First-principles data

crystal	space group	case	functional	remark	result
gaseous MoF5(NiPr2)	-	name: (diisopropylamido)pentafluoromolybdenum	G0W0@ωB97X-D3(BJ)//ωB97X-D3(BJ)	not checked against measurements	binding energy of occupied level 13 counted down from the HOMO, degenerate levels counted once 14.9 eV; binding energy of occupied level 14 counted down from the HOMO, degenerate levels counted once 15.1 eV; binding energy of occupied level 15 counted down from the HOMO, degenerate levels counted once 15.6 eV; binding energy of occupied level 16 counted down from the HOMO, degenerate levels counted once 15.8 eV; binding energy of occupied level 17 counted down from the HOMO, degenerate levels counted once 16.0 eV; binding energy of occupied level 18 counted down from the HOMO, degenerate levels counted once 16.6 eV
the reaction Ru(Me-amd)2(CO)2* → Ru(CH3NC(CH3)NCH2)(Me-amd)(CO)2* + H* on Ru(0001) precovered with 13.2 Al per nm²	-	1.59 nm² cell, Me-amd: N,N'-dimethylacetamidinate	rev-vdW-DF2	this method missed its lab check on clean surfaces' barriers; the barrier may be too high, as the path starts above the reactants' lowest state; the surface itself rearranges; the layer rearranges into a higher form than its reference, and a lower one may exist; the search may have missed a lower arrangement of the layer	reaction barrier measured from the adsorbed reactant 2.08 eV; ETS relative to the gas-phase reactant 0.25 eV
cubic rocksalt (B1) AlN with zinc and molybdenum substituting 25% and 8.33% of the cations, respectively	-	zero external stress, random alloy modelled by one Al32Zn12Mo4N48 SQS	r²SCAN+rVV10	-	mean Bader charge on Al atoms 2.53 e; mean Bader charge on Zn atoms 1.21 e; mean Bader charge on Mo atoms 2.35 e; mean Bader charge on N atoms -2.19 e
scission of the germanium–oxygen bond in Ge(OH)3-OSiH3 (a molecular model for the oxide of SiGe) by HF in water	-	no additional explicit H2O molecules, 1 mol/L etchant, associative route	r²SCAN-D4/SMD//B3LYP-D4	this method missed its lab check	relative Gibbs energy of the post-reaction complex (25 °C, separated reactants as zero) -0.6 kJ/mol
near-interfacial O vacancy in the Al2O3/InP(001) heterostructure (In-terminated substrate)	-	0.1 Å into the amorphous Al2O3 from interface 1, the upper cation-terminated (001) face of InP against Al2O3, at a site bonded to 1 Al + 2 In, Fermi level at the VBM of InP, against O2 molecules	DFT-HSE06	one site in one model; includes a wider rearrangement of the stack; not converged with the cell's size; a lower structure may be missing; not checked against measurements	formation energy of the +2 charge state 3.52 eV
hydroxylated (101) face of α-cristobalite SiO2 with 4.9 OH nm⁻² present as single silanols	-	band of the symmetric Si-C stretch of CH3 bonded to Si (mixed with the symmetric Si-O stretch of O bonded to two Si; one mode per cell) at the reacting site before the step O-SiMe3* + ZnEt2 → O-ZnEt* + SiMe3Et (earlier: SiMe3(NMe2) binds at O-H and loses NMe2 as HNMe2), 1.6 nm² per periodic cell	DFT-PBEsol	not checked against measurements; less sure, as it couples to atoms that were held; rough, from few k-points	absolute IR intensity A per cell (E ∥ surface, both directions summed) 1.1 km/mol
the reaction CHC(O)CCHO* → CC(O)CCHO* + H* on Ir(100)	-	-	harmonic transition-state theory on RPBE//rev-vdW-DF2	-	log10 of the rate constant of the forward reaction in s⁻¹ at 200 °C 3.0; log10 of the rate constant of the forward reaction in s⁻¹ at 300 °C 4.9; log10 of the rate constant of the forward reaction in s⁻¹ at 400 °C 6.2; log10(k_rev/s⁻¹) at 300 °C, per site at unit coverages 6.5
Na on Ru's site in amorphous Ru80P20	-	mean over sites	RPBE on r²SCAN geometries	not checked against measurements; a learned potential made the glass	site-substitution energy against elemental bulk Na and Ru 1.70 eV
wurtzite zinc oxide	-	pair made of a missing O atom and a Ga-for-Zn substitution, μ_tot(q = +3) = 0 μB, μ_tot(q = +2) = 1 μB, q = +2 in a metastable atomic configuration	DFT-HSE06	one charge is never the lowest (negative U); the pair isn't bound at some charges; such values missed their lab check	reorganization energy in charge state +3, from the optimized geometry of charge state +2 1.23 eV; Huang–Rhys factor S for relaxation in charge state +3 from the geometry of charge state +2 71; effective mode energy in charge state +3, one-dimensional +3/+2 configuration coordinate 15 meV; effective mode energy in charge state +2, one-dimensional +3/+2 configuration coordinate 15 meV; luminescence band width at 0 K for capture of a hole by the defect with charge +2 0.42 eV
monoclinic zirconia	P21/c, #14	Sr-for-Zr substitution, μ_tot(q = +2) = 2 μB, μ_tot(q = +1) = 1 μB, q = +1 in a metastable atomic configuration	DD-r²SCAN	the same atoms are lower as another defect; from an extrapolated curve; such values missed their lab check	reorganization energy in charge state +2, from the optimized geometry of charge state +1 1.14 eV; Huang–Rhys factor S for relaxation in charge state +2 from the geometry of charge state +1 29
amorphous In-Ga oxide (In:Ga = 1:1)	-	In atom (bonded to 6 O; to 5 O without the defect; 3.65 Å from the defect) at an O vacancy with one H 2.1 Å away (charge -1; as H on metal; the missing O was bonded to 3 Ga; the metals nearest to the vacant site are Ga at 1.7 Å, In at 1.7 Å, Ga at 2.7 Å, Ga at 3.3 Å and Ga at 3.4 Å)	DFT-r2SCAN	such values missed their lab check, which had only other elements; a learned potential made the glass; metals trap two of the electrons, and in HSE06 such forms are almost never as stable as charge +1; includes a lasting rearrangement of the glass	¹¹⁵In nuclear quadrupole coupling constant (C_Q) 155 MHz; electric field gradient asymmetry parameter 0.68
Y2O3(111) (bixbyite, hydroxylated, bridging OH: 3.1 nm⁻²)	-	surface Y atom (bonded to 5 O, and to Cl of the adsorbate; 1.5 Å below the adsorbate-free surface's top heavy atom; one of 3 alike) beside the adsorbed product of the step O-H* + TiCl4 → O-TiCl3* + HCl, surface coverage 0.52 nm⁻²	r²SCAN ΔSCF on r²SCAN+rVV10 geometries	its lab check passed, but had no case like this; the product may have lower forms; less sure for a transition metal in a compound	Y 3d5/2 chemical shift referenced to the substrate's own Y 3d5/2 line 0.39 eV; initial-state component of the Y 3d5/2 binding energy shift with respect to the substrate line 0.42 eV; final-state relaxation term in BE(Y 3d5/2) − BE(substrate Y 3d5/2) -0.03 eV
m-hafnium oxide	-	pair made of N in an interstitial position and a Nb-for-Hf substitution, charge -1, spin 1/2, about C1 symmetry, nucleus: Hf with 7 O at 2.03 to 2.27 Å, 3.95 Å from the atom with the most spin	DFT-HSE06	hardly checked against measurements for such a metal; this charge is never the stable one; the isotropic part lacks core polarization	principal component of A(¹⁷⁷Hf) with the smallest absolute value 5.38 MHz; principal component of A(¹⁷⁷Hf) with the second-largest magnitude 5.56 MHz; hafnium-177 hyperfine interaction tensor eigenvalue farthest from zero 6.18 MHz
gaseous HfF(OH)3	-	name: fluorotrihydroxohafnium	binary-encounter-Bethe (BEB) theory on G0W0 levels//ωB97X-D3(BJ)	not checked against measurements	total cross section for ionization by electron impact at 100 eV 11.5 Å²; total cross section for ionization by electron impact at 200 eV 9.90 Å²; total cross section for ionization by electron impact at 500 eV 6.23 Å²; total cross section for ionization by electron impact at 1000 eV 3.88 Å²
hafnium disilicide	Cmcm, #63	substrate-free layer, 3.89 nm thick, parallel to the (010) plane, 26 atomic layers thick, Si surface and Hf subsurface layers on each side, 2.10 Å apart before relaxation	PBEsol + non-self-consistent spin-orbit coupling on rescaled r²SCAN geometries	-	g(EF), electronic density of states per atom at the Fermi level 0.266 states/(eV atom)
otherwise hydrogen-covered silicon (111) face	-	band of the symmetric Si-H stretch of SiH2 bonded to Cl and Si (one mode per cell) at the reacting site after the step SiH2Cl2(g) → SiH2Cl* + Cl* (at two neighbouring top atoms (bare Si and bare Si)), 1.2 nm² per periodic cell	r²SCAN+rVV10	not checked against measurements; the product may have lower forms	integrated IR absorption intensity per cell, polarised along the surface normal 5.1 km/mol
HfZrO4	Pc	Ga on Hf's site next to Ti on Hf's site, an ordered alloy, in its lowest form at each charge	DFT-r2SCAN	the pair may not be bound; its two charges lie on unlike sites or axes; not checked against measurements	charge-state transition level (2-/-) referenced to the VBM 3.52 eV; pressure dependence of the (-1/-2) level above EV, d(ET − EV)/dP 18 meV/GPa; pressure coefficient of the (-1/-2) transition level relative to the conduction band, as depth below the CBM -5 meV/GPa
β-phase Ga2O3 (010) facet with a hydroxyl layer of 5.8 terminally bound and 5.8 bridge-bonded OH per nm²	-	surface Ga atom (bonded to 4 O, and to O of the adsorbate; 1.9 Å below the adsorbate-free surface's top heavy atom) beside reacted atomic O (turned into HO2 (with OH from the slab, on Ga)), surface coverage 0.73 nm⁻²	PBEsol ΔSCF on r²SCAN+rVV10 geometries	its lab check passed, but had no case like this; other products may be lower	Ga 2p3/2 chemical shift referenced to the substrate's own Ga 2p3/2 line 0.09 eV
gaseous In(allyl)2	-	name: bis(allyl)indium	binary-encounter-Bethe (BEB) theory on G0W0 levels//ωB97X-D3(BJ)	this method missed its lab check	peak electron-impact TICS 21.8 Å²
chlorine interstitial defect in amorphous In-Ga-Zn oxide of metal composition In:Ga:Zn = 4:1:1	-	site in which it sits as a chloride ion with charge -1, bond lengths Cl–Zn 2.33/2.52 Å and Cl–In 2.64 Å, Fermi level at E_CBM, μ_Cl = ½E_tot(Cl2)	DFT-r2SCAN	a learned potential made the glass; not checked against measurements; one site in one model; includes a lasting rearrangement of the glass	energy required to form the defect in charge state -1 -0.92 eV
MgZnSe2	P-4m2, #115	Pd-for-Zn substitution, ordered alloy	r²SCAN+rVV10	the spin is unsure	number of singly occupied orbitals in the +1 charge state 3; number of singly occupied orbitals in the 0 charge state 2; number of singly occupied orbitals in the -1 charge state 1; number of singly occupied orbitals in the -2 charge state 0.0; local magnetic moment on the Pd atom in charge state +1, within its PAW sphere 1.10 μ_B; local magnetic moment on the Pd atom in charge state 0, within its PAW sphere 0.94 μ_B
BH2OC(CF3)(CHC(CF3)(O))* → hfac* + BH2* on Rh(211)	-	hfac: hexafluoroacetylacetonate	harmonic transition-state theory on rev-vdW-DF2	this method missed its lab check on barriers; a lower, chelated state may have been missed	log10 of the rate constant of the forward reaction in s⁻¹ at 200 °C -0.5; log10 of the rate constant of the forward reaction in s⁻¹ at 300 °C 1.9; log10 of the rate constant of the forward reaction in s⁻¹ at 400 °C 3.6
acidic Hf–O hydrolysis (cluster: Hf(OH)F2-OHf(OH)3, model for: HfO2, etchant: aq. H3O⁺)	-	hydrolytic pathway, 1 M etchant, 3 added explicit waters	LC-ωPBE-D3(BJ)/SMD//B3LYP-D4	this method missed its lab check; includes the metal's uptake of water; the metal may hold too few waters; forms with a further bridge, which can be much lower, were left out	Gibbs free energy of the reactant complex relative to the separated reactants at 25 °C -144.2 kJ/mol; G(TS) − ΣG(isolated reactants) for Hf–O bond cleavage at 25 °C -75.0 kJ/mol; relative Gibbs energy of the post-reaction complex (25 °C, separated reactants as zero) -104.0 kJ/mol
adsorbed HF on Al-terminated Ni2Al3(10-11)	-	-	rev-vdW-DF2	-	ΔZPVE on adsorption 0.01 eV; q_Bader(ads) -0.21 e; ΔΦ upon adsorption (1 adsorbate per 1.21 nm²) 0.02 eV; harmonic ν_max of the adsorbate 2847 1/cm
tungsten carbide	P-6m2, #187	Re diffusing by the vacancy mechanism, W-site species + V_W pair, chemical-potential range cut off by elemental precipitation or spontaneous vacancies, stability against other compounds not imposed	DFT-r2SCAN	this method missed its lab check; diffusion in real samples may be far faster	W-rich activation energy for diffusion via equilibrium vacancies 10.57 eV; C-rich activation energy for diffusion via equilibrium vacancies 10.11 eV
SiH2I adsorbed on Si-terminated Mo3Si(110) precovered with 8.9 Cl per nm²	-	1.35 nm² cell	optB88-vdW//rev-vdW-DF2	the same calculation in rev-vdW-DF2 missed its lab check on clean surfaces; the layer rearranges into a higher form than its reference, and a lower one may exist; an adsorbed state may be short-lived	coverage-induced change in adsorption energy from the clean surface (positive if weaker) 1.82 eV
outward nitrogen transport at the (111)-oriented molybdenum surface	-	initial state: most stable site 2.15–4.3 Å deep, final state: most stable subsurface site down to 2.15 Å, moving atom: the most weakly adsorbed of 3 N per cell (5.8 nm⁻²), others remain adsorbed	rev-vdW-DF2	not checked against measurements	overall activation energy (no ZPE) 1.27 eV; ZPE correction to Ea -0.03 eV; prefactor of the rate constant at 300 °C 7.2e+12 s⁻¹
tungsten	Pm-3n, #223	Ge diffusing by the vacancy mechanism, substitutional on the W site, paired with V_W	DFT-r2SCAN	-	Bader charge on Ge in the most stable configuration -0.68 e; Ge magnetic moment in the lowest-energy configuration 0 μ_B; defect relaxation volume in the ground state -8.8 Å3; shortest Ge-W distance in the lowest-energy state 2.74 Å
Si-terminated IrSi(011) slab with Pd substituted at one Si site 2.7 Å below the surface	-	shortest axis b, longest axis c	RPBE on rescaled rev-vdW-DF2 geometries	the same calculation in rev-vdW-DF2 missed its lab check on pure metals; reference state: a whole plane shifted sideways, so it may depend on the slab's size	impurity segregation energy, E(this site) − E(same site type 4.5 Å deep) 0.11 eV
Sn substituting for W at the (114)[1-10] symmetric tilt grain boundary in C11b WSi2	-	one solute atom per 0.82 nm²	DFT-r2SCAN	not checked against measurements	E_seg at the most stable segregation site, relative to a substitutional site in bulk WSi2 (negative if bound) -2.55 eV
interstitial carbon near the 4H-SiC(1-100)/SiO2 interface	-	depth 6.2 Å on the 4H-SiC side of interface 2, 1-C/2-Si bonded at q = +2, 4-fold Si bonded at q = -2	DFT-r2SCAN	one site in one model; the defect moves or rebonds away from this site; its depth differs with its charge; the same calculation in HSE06 missed its lab check	spacing of the (q/q−1) and (q+1/q) charge transition levels, U_eff = ε(q/q−1) − ε(q+1/q), at q = -1 0.52 eV
alpha-alumina	R-3c, #167	Ta in an interstitial position, charge 0, spin 1/2, about C1 symmetry, nucleus: Al with 5 O at 1.79 to 2.05 Å, 2.31 Å from the atom with the most spin	DFT-HSE06	-	²⁷Al CQ -14.4 MHz; asymmetry parameter η 0.18; integrated spin magnetization in the atom's Voronoi volume 0.008 electrons; s contribution to the site's PAW-sphere spin magnetisation -0.004 electrons; l = 1 component of the spin population in the atom's PAW sphere -0.002 electrons; atomic d spin population ρd (PAW sphere) 0.003 electrons